Task: estimate the HSE06 hybrid DFT result for PbCuO2Cl in Cmcm.
Answer: calculated minimum direct band gap 1.94 eV

Task: estimate the r2SCAN meta-GGA result for Rb2NbF6 in P-3m1.
Answer: formation energy -3.27 eV/atom

Q: What does r2SCAN meta-GGA give for ZrTi2Te in Cmcm?
A: The largest atom-resolved magnetic moment is 0.73 μB, the magnetization is 0.00 T, the modulus of the electron spin polarization P(EF) is 0.00 % and the energy of the lowest non-ferromagnetic order relative to the ferromagnetic state is -27 meV per magnetic atom.

Task: estimate the r2SCAN meta-GGA result for YUPt6 in P4/mmm.
Answer: elongation ratio of the Wulff shape 1, flatness of the crystal's equilibrium form 1, average surface energy of the equilibrium crystal shape 1.72 J/m^2, E_f of a 5 nm nanoparticle -0.752 eV/atom and Wulff shape sphericity Ψ 0.94